Simulation summary

CsCuTeS₃ (P2₁3); r²SCAN; ε_∞ (r2SCAN): 4.99
CuAu-ordered Ga₀.₅Al₀.₅N, temperature: 300, mass of: Al, mass: 69.7; Boltzmann equation in r2SCAN, with Al's mass set to 69.7; off-diagonal share of the phonon thermal conductivity at 300 K from r2SCAN Boltzmann transport with one atomic species assigned a different mass: 0.02 %; four-phonon scattering fraction for heat-carrying modes at 300 K from the Boltzmann transport equation with r2SCAN and an altered atomic mass for one element: 5.8 %; mean free path Λ_50 at which the normalized cumulative κ_lat reaches 0.5 (r²SCAN BTE, one element's mass modified, T = 300 K): 243.4 nm; κ_L along a at 300 K (BTE, r2SCAN, one element's mass modified): 229.23 W/(m K); κ_l,b (300 K, BTE, r2SCAN, mass substitution on one element): 229.23 W/(m K); lattice thermal conductivity along the c axis at 300 K (BTE, r2SCAN, one element's mass modified): 213.70 W/(m K)
Sc₂HfSe₄ (Cmmm); r²SCAN; B_0: 67 GPa
HfTeSe (P2/m); r²SCAN; V/N: 30 Å³/atom
Tb2CoGeO6 (P21/c), (11-2) surface; r2SCAN+rVV10; specific surface energy: 1.6 J m-2
Ge₂B₂As₄O₁₃ (Pba2); HSE; computed lowest direct bandgap: 5.66 eV; computed E_gap with SO coupling: 5.66 eV; theoretical density: 3.02 g/cm3; energy relative to the most stable decomposition products: 22 meV per atom
tellurium(IV) oxide (P4₁2₁2), wavelength: 193; HSE; real part of the complex refractive index at 193 nm from HSE06 bands: 2.37; Δn at 193 nm (HSE06 bands): 0.450
AuGaO2 (R-3m); r2SCAN, at 300 K with vibrations; V(300 K) from r2SCAN with phonon contributions: 12.16 Å³/atom
indium(II) selenide (0 0 1) surface (Cc); r²SCAN; specific surface energy: 0.1 J m-2
Tm₃YO₆ (Pm); HSE; theoretical density: 8.75 g/cm3; energy relative to the most stable decomposition products: 47 meV per atom
NaCl-type strontium monoxide; r²SCAN; r2SCAN phonon thermal conductivity in the a direction at 600 K from Boltzmann transport theory: 5.91 W/(m K); κ_L along b at 600 K (r2SCAN, phonon BTE): 5.91 W/(m K); lattice thermal conductivity along the c axis at 600 K (BTE, r2SCAN): 5.91 W/(m K); r2SCAN BTE mean free path Λ_50 at 50% thermal conductivity accumulation at 600 K: 39.7 nm; direction-averaged phonon thermal conductivity of the isotopically pure crystal at 600 K from the Boltzmann transport equation with r2SCAN: 5.91 W/(m K); four-phonon scattering fraction for heat-carrying modes at 600 K from the Boltzmann transport equation with r2SCAN: 20.0 %
GeTe₂Se₂S₆O₁₈F₆ (P1̄); r2SCAN+D4; computed energy band gap: 1.6 eV
YPaO₄ (P4/mmm), temperature: 300, mass of: Y, mass: 165.0; Boltzmann equation in r2SCAN, with Y's mass set to 165; off-diagonal share of the phonon thermal conductivity at 300 K from r2SCAN Boltzmann transport with one atomic species assigned a different mass: 4.35 %; four-phonon scattering fraction for heat-carrying modes at 300 K from the Boltzmann transport equation with r2SCAN and an altered atomic mass for one element: 3.5 %; mean free path Λ_50 at which the normalized cumulative κ_lat reaches 0.5 (r²SCAN BTE, one element's mass modified, T = 300 K): 13.2 nm; κ_L along a at 300 K (BTE, r2SCAN, one element's mass modified): 12.28 W/(m K); κ_l,b (300 K, BTE, r2SCAN, mass substitution on one element): 12.28 W/(m K); lattice thermal conductivity along the c axis at 300 K (BTE, r2SCAN, one element's mass modified): 9.97 W/(m K)
Zn₂Ni₂PdPtO₈ (P222₁); r2SCAN+U; theoretical density: 7.41 g/cm3; energy relative to the most stable decomposition products: -28 meV per atom
low-temperature triclinic iridium ditelluride; r2SCAN+rVV10; degree of current spin polarization (negative when minority-spin dominated): 0.00 %; RMS Fermi velocity v_F,rms: 5.87 10⁵ m/s; minimum plasma energy ħω_p over all directions: 1.80 eV; ρλ figure of merit: 28.1 10⁻¹⁶ Ω m²; ρ_0λ along the optimal transport axis: 16.2 10⁻¹⁶ Ω m²; ρλ along the worst axis: 84.0 10⁻¹⁶ Ω m²
Ba₁₂Hf₆Zr₅TiO₃₆ (C2/m); r²SCAN; net spin moment: 0.0 μ_B/atom
Li₂Ta₂TeO₉ (011̄5) surface (R3c); r²SCAN (remark: may be polar); specific surface energy: 1.4 J m-2
NaGaBiSb₃ (0 0 1) surface (Pnma); r2SCAN+rVV10 (remark: may be polar); specific surface energy: 0.6 J m-2
Mg₂TiO₃ (P3̄m1); r2SCAN+U; modulus of elasticity in shear: 124 GPa; E: 296 GPa
Sc₂MoC₃ (C2/m); r²SCAN; enthalpy of formation: -0.5 eV per atom
vanadium aluminium carbide MAX phase; r²SCAN; theoretical density: 4.95 g/cm3; energy relative to the most stable decomposition products: -42 meV per atom; cohesive energy: 5.72 eV per atom; DOS(E_F): 0.59 per eV per atom; vs experiment: density 4.81 g/cm³ (polycrystal)
aluminum trichloride (Fddd); r²SCAN; theoretical density: 2.48 g/cm3; energy relative to the most stable decomposition products: 8 meV per atom; cohesive energy: 3.65 eV per atom; vs experiment: AlCl3 (C2/m): cohesive energy 333.6 kcal/mol; AlCl3 (hexagonal): density 2.44 g/cm³ (298 K, fused solid)
Cu₆V₂SeS₇ (R3m), temperature: 300, grain: 50; r2SCAN+rVV10; lattice thermal conductivity along the c axis at 300 K (BTE, r2SCAN): 9.63 W/(m K); κ_L/κ_L,bulk for 50 nm grains at 300 K (r2SCAN+vdW): 30 %
Ni₃PdSi₄ (Pm); r²SCAN; modulus of elasticity in shear: 81 GPa; E: 210 GPa
MgZnSi₂P₄ (Pc); r2SCAN+rVV10; V/N: 20 Å³/atom
Li₃Cu₂Zn₄ (P3̄m1); r²SCAN; net spin moment: 0.0 μ_B/atom
Co9SnGe8 (P-6m2); r²SCAN; net spin moment: 0.0 μ_B/atom
CuHg₂GaTe₄ (2 3 0) surface (Pmn2₁); r2SCAN+rVV10; specific surface energy: 0.3 J m-2
MgRhTe (F4̄3m); r2SCAN+rVV10; B_0: 106 GPa
1T-tantalum(IV) selenide; r²SCAN; hyperbolic bandwidth: 0.46 eV; C*: 24; L* value: 67; a*: 8; colour coordinate b*: 23; minimum ħω_p over polarizations: 2.60 eV
YNb₂N₄ (0 0 1) surface (Cmcm); r²SCAN; specific surface energy: 1.7 J m-2
Cs5ScWO4(BO3)2 (P21), (101) surface; r²SCAN; specific surface energy: 0.2 J m-2